Calculated properties

Crystal  Space group  Theory  Result  experiment
CoB  P213  PBE  density 7.28 g/cm³; energy above competing phases 275 meV/atom; cohesive energy 5.76 eV/atom; states at Fermi level 0.47 per eV per atom  CoB (orthorhombic, Pnma): density = 7.25 g/cm³
Fe6Mn2O11  P1, #1  r2SCAN+rVV10  density 5.20 g/cm³; energy above competing phases 82 meV/atom; cohesive energy 5.29 eV/atom  -
Cu2GeSe4Sr  Ama2, #40  r2SCAN  density 4.81 g/cm³; cohesive energy 3.64 eV/atom  density = 5.279 g/cm³ (orthorhombic, single crystal, from X-ray cell)
Sr2Mg2Mn2Sn3  I4mm  r2SCAN  density 4.65 g/cm³; energy above competing phases 38 meV/atom; cohesive energy 3.02 eV/atom; states at Fermi level 0.02 per eV per atom  -
B4MoTh  Cmmm, #65  PBE  density 9.04 g/cm³; energy above competing phases -22 meV/atom; cohesive energy 6.85 eV/atom; states at Fermi level 0.49 per eV per atom  density = 9.05 g/cm³ (X-ray density, X-ray diffraction)
ThCr2Si2-type As2BaRu2  -  r2SCAN+rVV10  density 7.69 g/cm³; energy above competing phases -146 meV/atom; cohesive energy 5.16 eV/atom; states at Fermi level 0.33 per eV per atom  -
VCoGa8  P4/mmm  r2SCAN  density 6.39 g/cm³; energy above competing phases 228 meV/atom; cohesive energy 3.16 eV/atom; states at Fermi level 0.47 per eV per atom  -
CuOSeY  P4/nmm, #129  r2SCAN  density 6.27 g/cm³; energy above competing phases 13 meV/atom; cohesive energy 5.53 eV/atom  -